First-principles data

At the HSE06 (partly with r2SCAN force constants) + T-matrix and Boltzmann transport level, a substitutional Zn impurity in silicon (neutral, 2 unpaired electrons, 1e20 defects/cm³) (remark: the same calculation in r2SCAN missed its lab check; leaves out scattering by the defect's spin or reorientation; rough, as its electronic state depends on the k-points) shows a lattice thermal conductivity at 300 K (free paths limited by boundaries to 20 nm) of 12.4 W/(m K), a lattice thermal conductivity at 300 K (free paths limited by boundaries to 100 nm) of 21.8 W/(m K) and a lattice thermal conductivity at 300 K (free paths limited by boundaries to 1000 nm) of 33.1 W/(m K).
At the PBEsol (partly with r2SCAN force constants) + T-matrix and Boltzmann transport level, H on P's site in zinc-blende InP (F-43m) (neutral, H relaxed off the site, like an interstitial beside a vacancy) (remark: the same calculation in r2SCAN missed its lab check) shows a lattice thermal conductivity at 300 K (1e17 defects/cm³) of 50.5 W/(m K), a lattice thermal conductivity at 300 K (1e18 defects/cm³) of 46.3 W/(m K), a lattice thermal conductivity at 300 K (1e19 defects/cm³) of 31.7 W/(m K), a lattice thermal conductivity at 300 K (1e20 defects/cm³) of 15.1 W/(m K) and a lattice thermal conductivity at 300 K (1e21 defects/cm³) of 6.21 W/(m K).
At the PBEsol (partly with r2SCAN force constants) + T-matrix and Boltzmann transport level, O replacing N in gallium nitride (charge +1, no free-carrier scattering, 1e20 defects/cm³, averaged over directions) (remark: the same calculation in r2SCAN missed its lab check on dopants that give free carriers) shows a lattice thermal conductivity at 300 K (with only the defect's mass change) of 224 W/(m K).
At the PBEsol (partly with r2SCAN force constants) + T-matrix and Boltzmann transport level, Zn on C's site in 3C-SiC (F-43m) (charge +1, 3 unpaired electrons, no free-carrier scattering) (remark: the same calculation in r2SCAN missed its lab check on dopants that give free carriers; the defect's scattering is probably a little low; leaves out scattering by the defect's spin or reorientation; may not be converged in the phonon mesh; rough, as it's largely extrapolated to long waves; from a small supercell, whose images affect the defect strongly) shows a lattice thermal conductivity at 300 K (1e21 defects/cm³) of 69.6 W/(m K).
According to PBEsol (partly with r2SCAN force constants) + T-matrix and Boltzmann transport, Si replacing B in c-boron nitride (charge +1, no free-carrier scattering, 1e20 defects/cm³) (remark: the same calculation in r2SCAN missed its lab check on dopants that give free carriers; the defect's scattering is probably a little low) has a lattice thermal conductivity at 300 K (with only the defect's force-constant change) of 726 W/(m K).
According to PBEsol (partly with r2SCAN force constants) + T-matrix and Boltzmann transport, Fe replacing Zn in zinc oxide (charge +1, 5 unpaired electrons, no free-carrier scattering, averaged over directions) (remark: the same calculation in r2SCAN missed its lab check on dopants that give free carriers; the defect's scattering is probably a little low; leaves out scattering by the defect's spin or reorientation) has a lattice thermal conductivity at 300 K (1e17 defects/cm³) of 46.4 W/(m K), a lattice thermal conductivity at 300 K (1e18 defects/cm³) of 46.3 W/(m K), a lattice thermal conductivity at 300 K (1e19 defects/cm³) of 46.0 W/(m K), a lattice thermal conductivity at 300 K (1e20 defects/cm³) of 43.0 W/(m K) and a lattice thermal conductivity at 300 K (1e21 defects/cm³) of 29.8 W/(m K).
According to r2SCAN + T-matrix and Boltzmann transport, Ge replacing In in indium arsenide (charge +1, no free-carrier scattering, 1e20 defects/cm³) (remark: this method missed its lab check on dopants that give free carriers; the defect's scattering is probably a little low; the host's gap nearly or wholly closes in this functional) has a lattice thermal conductivity at 300 K (with only the defect's force-constant change) of 20.0 W/(m K).
According to r2SCAN + T-matrix and Boltzmann transport, Pd replacing Al in α-alumina (#167) (charge +1, no free-carrier scattering, 1e20 defects/cm³, averaged over directions) (remark: this method missed its lab check on dopants that give free carriers; the defect's scattering is probably a little low) has a lattice thermal conductivity at 300 K (with only the defect's force-constant change) of 36.9 W/(m K).
According to HSE06 (partly with r2SCAN force constants) + T-matrix and Boltzmann transport, an interstitial H atom in magnesium oxide (charge -1, no free-carrier scattering, 1e20 defects/cm³) (remark: the same calculation in r2SCAN missed its lab check on dopants that give free carriers; the defect's scattering is probably a little low) has a lattice thermal conductivity at 300 K (free paths limited by boundaries to 20 nm) of 16.1 W/(m K), a lattice thermal conductivity at 300 K (free paths limited by boundaries to 100 nm) of 24.7 W/(m K) and a lattice thermal conductivity at 300 K (free paths limited by boundaries to 1000 nm) of 32.9 W/(m K).
At the PBEsol (partly with r2SCAN force constants) + T-matrix and Boltzmann transport level, Ge replacing As in aluminum arsenide (charge -1, no free-carrier scattering) (remark: the same calculation in r2SCAN missed its lab check on dopants that give free carriers; the defect's scattering is probably a little low; the change in the bonds probably reaches beyond the atoms calculated) shows a lattice thermal conductivity at 300 K (1e17 defects/cm³) of 70.5 W/(m K), a lattice thermal conductivity at 300 K (1e18 defects/cm³) of 70.4 W/(m K), a lattice thermal conductivity at 300 K (1e19 defects/cm³) of 69.1 W/(m K), a lattice thermal conductivity at 300 K (1e20 defects/cm³) of 60.3 W/(m K) and a lattice thermal conductivity at 300 K (1e21 defects/cm³) of 36.6 W/(m K).
According to r2SCAN + T-matrix and Boltzmann transport, Ge replacing Zn in indium gallium zinc oxide (#160) (ordered model, charge +2, no free-carrier scattering, 1e20 defects/cm³) (remark: this method missed its lab check on dopants that give free carriers; the defect's scattering is probably a little low; the real, disordered material conducts heat much less well) has a lattice thermal conductivity at 300 K (perpendicular to c) of 23.0 W/(m K) and a lattice thermal conductivity at 300 K (along c) of 16.8 W/(m K).
According to HSE06 (partly with r2SCAN force constants) + T-matrix and Boltzmann transport, an interstitial F atom in zinc-blende Ge0.5Si0.5 (ordered model, charge -1, no free-carrier scattering) (remark: the same calculation in r2SCAN missed its lab check on dopants that give free carriers; the real, disordered material conducts heat much less well) has a lattice thermal conductivity at 300 K (1e17 defects/cm³) of 133 W/(m K), a lattice thermal conductivity at 300 K (1e18 defects/cm³) of 132 W/(m K), a lattice thermal conductivity at 300 K (1e19 defects/cm³) of 125 W/(m K), a lattice thermal conductivity at 300 K (1e20 defects/cm³) of 90.3 W/(m K) and a lattice thermal conductivity at 300 K (1e21 defects/cm³) of 40.6 W/(m K).